Calculated properties

According to DFT-r2SCAN, P on N's site in wurtzite AlN in P63mc (charge +1, 1 unpaired electron) has a displacement of P from the lattice site of 0.05 Å. According to r2SCAN + transition-state theory with a kT/h prefactor, a Si dangling bond (backed by two O and one Ge) near the interface of SiO2 on Ge(001) (1.1 Å into the amorphous SiO2 from interface 2, total charge 0, reaction: Si• + H2O → Si-OH + H) (remark: one path at one site in one model; the released atom ends up bonded, not free; more than one step, with one saddle converged; not checked against measurements) has a log10 of the zero-point-corrected reverse rate per second (at 125 °C) of 3.2 and a log10 of the zero-point-corrected reverse rate per second (at 400 °C) of 7.4. At the PBE0-D3(BJ)/SMD//B3LYP-D4 level, the aqueous cleavage of the Si-O bond of Si(OH)3-OAl(OH)3⁻ (a cluster model of a silicate of Al) by HF2⁻ (3 further explicit waters, etchant at 1 mol/L, associative path) (remark: this method missed its lab check; continuum solvation is poor at so high a charge; includes the metal's uptake of water; the metal may hold too few waters; forms with a further bridge, which can be much lower, were left out) shows a Gibbs energy of the reactant complex relative to the separated reactants (25 °C) of -2.2 kJ/mol, a Gibbs energy of the first transition state relative to the separated reactants (Si-F forms, 25 °C) of 57.8 kJ/mol, a Gibbs energy of the first intermediate relative to the separated reactants (adduct, 25 °C) of 53.4 kJ/mol, a Gibbs energy of the second transition state relative to the separated reactants (2 H transfers, 25 °C) of 59.0 kJ/mol, a Gibbs energy of the second intermediate relative to the separated reactants (adduct, 25 °C) of 40.0 kJ/mol and a Gibbs energy of the third transition state relative to the separated reactants (Si-O breaks, 25 °C) of 46.1 kJ/mol. At the ωB97M-V/SMD//B3LYP-D4 level, the rupture of the Si–N bond of Si(NH2)3-NH2 (a model cluster for silicon nitride) by a water molecule with the aid of ethane-1,2-diamine in aqueous solution (3 further explicit waters, etchant at 1 mol/L, associative path) (remark: this method missed its lab check) shows a Gibbs energy of the product complex relative to the separated reactants (25 °C) of -32.0 kJ/mol. At the RPBE//rev-vdW-DF2 level, the reaction Ru(PhEt)* → Ru(cyclo[C(CH2CH2)CHCHCHCHCH])* + H* on Ru(10-15) (PhEt: ethylbenzene) (remark: this method puts whole depositions too far uphill) shows a reaction energy (each species adsorbed separately) of -0.35 eV. At the DFT-HSE06 level, the tetragonal P42/nmc phase of HfO2 with Gd (12.5% of cation sites) and Ce (6.25% of cation sites), charge-balanced by vacancies on 3.12% of the O sublattice (stress-free, one quasi-random Hf26Gd4Ce2O62 cell) (remark: not checked against measurements; the tetragonal cell is distorted, and is tetragonal only on average; 4f levels left out) shows a calculated band gap (counting any defect levels) of 3.68 eV. According to r2SCAN+rVV10, HCOOH adsorbed on bare α-MoO3(010) (coverage 0.77 per nm², intact) has a shortest hydrogen bond (O-H···O, from the adsorbate's H to the acceptor) of 1.97 Å, a largest change in C-O bond length on adsorption of -0.019 Å, a largest change in O-H bond length on adsorption of 0.006 Å and a largest change in C-H bond length on adsorption of -0.001 Å. According to ωB97X-D3(BJ), gaseous Ir(dmae)2⁺ (singlet, cation of: bis(2-dimethylaminoethoxo)iridium) has a Ir-O distance (center to ligand) of 1.852 Å, a Ir-N distance (center to ligand) of 2.094 Å, a N-Ir-N angle of 177 degrees, a smallest N-Ir-O angle of 85 degrees, a largest N-Ir-O angle of 94 degrees and a O-Ir-O angle of 161 degrees. According to optB88-vdW//rev-vdW-DF2, the reaction HCO* → CO* + H* on Al-terminated Al3Ta(110) (remark: not checked against measurements) has a reaction energy (each species adsorbed separately) of 0.37 eV. According to ωB97M-V//PBE0-D3(BJ), the gas-phase reaction cyclo[C(C(CH2)(CH3))CHCHC(CH3)CHCH] → cyclo[C(C(CH2)(CH3))CHCHC(CH2)CHCH] + H (remark: not checked against measurements) has a reaction enthalpy at 298 K of 373.5 kJ/mol. At the r2SCAN+rVV10 level, layered hexagonal AlN alloyed with Gd (25% of the cation sublattice), flat layers imposed (stress-free, one quasi-random Al36Gd12N48 cell) (remark: not checked against measurements) shows an energy relative to the wurtzite phase of 277.6 meV per formula unit. According to CCSD(T)//ωB97X-D3(BJ), the gas-phase DEA reaction MnI(CO) + e⁻ → Mn(CO)⁻ + I (remark: not checked against measurements; spin-contaminated) has a thermochemical threshold energy at 0 K of 2.41 eV. According to scalar-relativistic PBE0, an isolated He⁰–Mn⁰ atom pair (lowest electronic state found, relative to the separate atoms) (remark: not checked against measurements) has an interaction energy (2 Å apart) of 0.709 eV, an interaction energy (2.2 Å apart) of 0.469 eV, an interaction energy (2.4 Å apart) of 0.303 eV, an interaction energy (2.6 Å apart) of 0.191 eV, an interaction energy (2.8 Å apart) of 0.117 eV and an interaction energy (3 Å apart) of 0.069 eV. At the DFT-r2SCAN level, the Σ35 (513)[11-2] symmetric tilt grain boundary in L12 Al3Sc (remark: not checked against measurements) shows a work of separation of 2.25 J/m². At the r2SCAN+rVV10 level, a C atom (in a molecule with no bond to the surface; bonded to N and 2 C; C-N 1.38 Å, C-C 1.40 to 1.41 Å) of intact adsorbed benzotriazole on amorphous SiO2 with a surface Si-CH3 density of 4.1 nm⁻² (coverage 0.69 per nm²) (remark: one small patch, and a learned potential made the glass) shows a height above the adsorbate-free surface's top heavy atom of -0.4 Å. According to DFT-HSE06, Cl on O's site in amorphous In-Ga-Zn oxide (In:Ga:Zn = 2:1:1) (at an O site originally bonded to Ga at 1.83 Å, Ga at 1.84 Å, Zn at 2.03 Å, Fermi level at the conduction band minimum, against ½Cl2 and ½O2) (remark: a learned potential made the glass; not checked against measurements; one site in one model) has a formation energy (charge +1) of 2.14 eV and a formation energy (charge -1) of 3.81 eV. At the rev-vdW-DF2 level, the TiBr2 adsorbate on a Si/Ti-terminated (131) slab of C54-type TiSi2 (bulk axes a < b < c) (remark: this method missed its lab check) shows a formation energy (against Ti(s), HBr(g) and H2(g)) of -5.30 eV. According to r2SCAN+rVV10, tetragonal (P42/nmc) ZrO2 with Zn on 3.12% of the cation sites and compensating vacancies on 1.56% of the O sites (clamped to the polar phase's (111) plane at 0% biaxial strain, in its own lowest orientation, one quasi-random Zr31ZnO63 cell) (remark: not checked against measurements) has a shortest edge of the pseudocubic cell of 5.084 Å, a middle edge of the pseudocubic cell of 5.086 Å and a longest edge of the pseudocubic cell of 5.202 Å. According to DFT-r2SCAN, vacancy-mediated Pt diffusion in cubic TiN in Fm-3m (on N's site, paired with a vacancy of N, rich limits set by the pure elements or spontaneous vacancies, ignoring other compounds) (remark: this method missed its lab check; diffusion in real samples may be far faster) has an activation energy of diffusion with equilibrium vacancies (Ti-rich) of 3.45 eV and an activation energy of diffusion with equilibrium vacancies (N-rich) of 5.67 eV. At the DFT-PBEsol level, perovskite SrTiO3 with 4 Ba for Sr in 8 formula units (one quasi-random cell, (001) film at +2% biaxial strain, space group Ama2, pseudocubic axes a ≤ b) (remark: not checked against measurements; for one orientation of the dopants; omits the quantum motion that keeps real SrTiO3 non-polar; includes local shifts around the defects) shows a mean polar displacement of Ti along a of 0.140 Å, a mean polar displacement of Ti along b of 0.140 Å and a mean polar displacement of Ti along c of 0.000 Å. At the RPBE-D3//r2SCAN+rVV10 level, H2S adsorbed on single-layer WS2 without a substrate (coverage 0.72 per nm², intact) (remark: not checked against measurements) shows an adsorption energy (negative if bound) of -0.19 eV. According to RPBE + harmonic transition-state theory on rescaled rev-vdW-DF2 geometries and vibrations, penetration of atomic hydrogen into the silicon-terminated (011) surface of IrSi (axes b < a < c, the most weakly bound atom of an adsorbed layer of 10.2 H atoms/nm² (8 per cell), with the others left on the surface, from its most stable site up to 2.15 Å deep to that 2.15 to 4.3 Å deep, no tunneling) (remark: not checked against measurements; a whole plane shifted sideways, so it may depend on the slab's size) has a log10 of the rate constant in s⁻¹ (200 °C) of 7.8, a log10 of the rate constant in s⁻¹ (300 °C) of 8.8 and a log10 of the rate constant in s⁻¹ (400 °C) of 9.4. According to r2SCAN+rVV10, RuO4 adsorbed on bare α-Al2O3(0001) (coverage 0.73 per nm², intact) (remark: the gap nearly closes, so it's sensitive to the cell and method) has a deformation energy of the surface of 1.89 eV, a deformation energy of the adsorbate of 0.47 eV, an interaction energy of the deformed adsorbate and surface of -3.92 eV, a nonlocal dispersion term of the adsorption energy of -0.32 eV, a zero-point energy change on adsorption of -0.01 eV and a highest harmonic wavenumber of the adsorbate of 950 cm-1. At the r2SCAN-D4//ωB97X-D3(BJ) level, the gas-phase dissociative ionization e⁻ + n-C3F7OCH3 → n-C3F7 + OCH3⁺ (rearranged) + 2 e⁻ (parent molecule: heptafluoropropyl methyl ether) shows a thermochemical threshold energy at 0 K of 11.35 eV.